Computed values

PET-OMAD-S (machine-learned potential) predicts that PbSe4Sn3 (space group Pm-3m, cubic) has a mixing enthalpy with respect to Fm-3m PbSe and Fm-3m SnSe of 3.383 meV atom⁻¹. TPSS predicts that Pb3Se4Sn (space group Pm-3m, cubic) has a mixing enthalpy with respect to Fm-3m PbSe and Fm-3m SnSe of 5.066 meV atom⁻¹. PBEsol predicts that PbSe2Sn (space group P4/mmm, tetragonal) has a mixing enthalpy with respect to Fm-3m PbSe and Fm-3m SnSe of 7.423 meV atom⁻¹.